Calculated properties

vdW-DF3-opt1 gives rhombohedral KAlSbH (R3m, no. 160) (+1% biaxial strain in the (0001) plane) an average in-plane stress (σxx + σyy)/2 (tensile > 0) of 0.841 GPa.